Simulation summary

Calculations on K4BePAs (space group R3m) with HSE06@PBE yield a calculated smallest direct gap of 1.619 eV.